{"formula": "GeIn₂Te₄", "case": "freestanding sheet, isotropic in-plane strain of -1.5%", "xc": "r2SCAN", "density of states within about 0.2 eV of the Fermi level [states/eV per atom]": 0.179, "energy relative to the unstrained cell [meV/atom]": 4.026, "mean in-plane stress, positive in tension [N/m]": -1.966}
{"formula": "AgNb", "sg": "P4/mmm", "case": "biaxial ε∥ = -1.5%, (001) plane", "xc": "PBE", "density of states within about 0.2 eV of the Fermi level [states/eV per atom]": 0.851, "mean Fermi velocity [10⁵ m/s]": 5.824}
{"formula": "CrMoO6", "sg": "P4/mmm", "xc": "PET-OMAD-S (machine-learned potential)", "bulk modulus [GPa]": 210}
{"formula": "ordered Ta₁.₅Nb₀.₅O₅", "sg": "Pm", "xc": "LDA", "volume [Å³ per atom]": 13.5}
{"formula": "NaCl-type lanthanum monotelluride", "xc": "rSCAN", "density of states within about 0.2 eV of the Fermi level [states/eV per atom]": 0.641, "mean Fermi velocity [10⁵ m/s]": 6.951}
{"formula": "ordered Ge₀.₁₂₅Si₀.₈₇₅C", "sg": "R3m", "xc": "MACE-MPA-0 (machine-learned potential)", "bulk modulus [GPa]": 210}
{"formula": "CrInBr₃", "sg": "P2₁/c", "xc": "HSE06", "largest spin moment on one atom [μB]": 3.727}
{"formula": "Bi3InS3Se3", "sg": "R3m", "xc": "r²SCAN+D4", "hole mass (harmonic mean over directions) [m_e]": 0.499}